{"compound": "W substituting for Al at the Σ3 (111)[1-10] symmetric tilt grain boundary in RuAl with the CsCl structure", "system": "one solute atom per 0.62 nm²", "method": "GGA-PBEsol", "remark": "not checked against measurements", "segregation energy from a substitutional site in bulk RuAl (negative if bound) (most stable site) [eV]": 0.61}